DFT results

We ran HSE06 hybrid DFT on the Ba–W complex (BaHf–WHf) in monoclinic HfO2 (P21/c) (charge -1, spin 1/2, about C1 symmetry, nucleus: W with 6 O at 1.76 to 2.11 Å, part of the defect and with the most spin) (remark: transition-metal guests' couplings missed their lab check; the orbital term is left out, and may be large; the isotropic part lacks core polarization; in a test radical the isotropic part was over 25% off the all-electron value) and found that its b(¹⁸³W) (hyperfine tensor with A∥ = a + 2b) is -37.7 MHz.

We ran PBEsol on HSE06 geometries on the C–W complex (CO–WHf) in HfZrO4 (Pc) (polar orthorhombic phase, Hf and Zr in alternate (001) planes, charge -1, spin 1/2, on the O site with 1 Hf and 2 Zr at a mean 2.11 Å, about C1 symmetry, nucleus: W with 1 C at 1.79 Å and 5 O at 2.02 to 2.35 Å, part of the defect and with the most spin) (remark: transition-metal guests' couplings missed their lab check; the orbital term is left out, and may be large; the isotropic part lacks core polarization) and found that its b(¹⁸³W) (hyperfine tensor with A∥ = a + 2b) is -27.2 MHz.